DFT results

1. CdAg2GeTe4 [No. 82]: r²SCAN's bands fitted to HSE06's (with spin-orbit coupling) band gap used in the calculation (HSE06 with spin-orbit coupling) 0.64 eV